formula, space group, case, method, remark, result
YRh2Ga2, -, "(100) film, about 8 Å thick (on the ordered crystal's own axes)", PBEsol, -, density of states within about 0.2 eV of the Fermi level 0.490 states/eV per atom
Pt6Cu5Al, "Cmmm, No. 65", -, LDA, doubtful: it includes the strain energy of another functional's geometry, energy of formation -0.31 eV per atom
Cs2BrClF2, "I4mm, No. 107", "neutral Cs-site vacancy (site 2 of 2), 30-site supercell", r²SCAN, -, net spin moment of the cell 1 μB; largest spin moment on one atom 0.068 μB
BaCuMnSe3, "Cmcm, No. 63", -, r²SCAN, -, volume 23.4 Å³ per atom
TiMo3S6Se2, "Pmm2, No. 25", "neutral Mo-site vacancy (next to 6 S), pure-element reservoirs, 24-atom supercell", LDA, doubtful: it includes the strain energy of another functional's geometry, defect formation energy 4.68 eV
Hf2MoRu, P4/mmm, "(110) surface, 6.8 Å film", r²SCAN, -, mean distance to the nearest neighbour 2.765 Å; distance between the film's outermost nuclei 4.732 Å; shortest distance between two atoms 2.701 Å
Zr4AuSnC2, "P-6m2, No. 187", -, HISS, -, density of states within about 0.4 eV of the Fermi level 0.437 states/eV per atom
Bi4As3, "R-3m, No. 166", "neutral interstitial C atom, 28-site supercell", r²SCAN, -, largest shift of a host atom 0.743 Å
CaMg2CdSe4, "I4/mmm, No. 139", -, LDA, -, bulk modulus 67 GPa
TiAlN2, I-42d, "Zn substituting for Al, 1 in 8", LDA, -, density of states within about 0.4 eV of the Fermi level 0.490 states/eV per atom
In8Se, I4/mmm, "(100) surface, 11.3 Å film", PET-OMAD-S (machine-learned potential), -, surface energy 0.43 J/m²
HPbOI, "Pnma, No. 62", "(0 1 0)-oriented surface, film thickness 10.4 Å", PBEsol, -, ionization potential 5.40 eV
Cs4SSe, "R-3m, No. 166", -, HISS, -, calculated widest gap near the Fermi level 3.016 eV; calculated gap between filled and empty levels 3.016 eV
SnWMoS6, "Cm, No. 8", "2D sheet, 2L", mBEEF, -, electron affinity 5.25 eV
Fe2PtNi, "I4/mmm, No. 139", "(1 0 0)-oriented surface, film thickness 7.3 Å", r2SCAN+rVV10, -, net moment 1.85 μB per atom
CrB-type YGe, -, "(1 1 0)-oriented surface, film thickness 3.9 Å", r²SCAN, -, surface energy 1.66 J/m²